Computed values

Q: What does HSE06 give for CsK2Li3Se3O12 (Imm2)?
A: The mean interatomic distance between potassium and its 16 nearest neighbouring atoms is 3.405 Å.